{"compound": "TiF4 + SiCl3 → TiF3 + SiCl3F reaction with all species adsorbed on Si/Ti-terminated Ti5Si3(0001)", "method": "optB88-vdW//rev-vdW-DF2", "remark": "the same calculation in rev-vdW-DF2 missed its lab check; the program warned about an electronic state; the barrier may be too low, as DFT didn't follow the whole path; a much lower path may exist", "E_act vs. separately adsorbed reactants [eV]": 1.57}
{"compound": "gas-phase ion-pair formation e⁻ + NbCl5(py) → NbCl4(py)⁺ + Cl⁻ + e⁻", "system": "py: pyridine", "method": "B2GP-PLYP-D3(BJ)//ωB97X-D3(BJ)", "remark": "not checked against measurements", "thermochemical threshold E_th(0 K) [eV]": 6.49}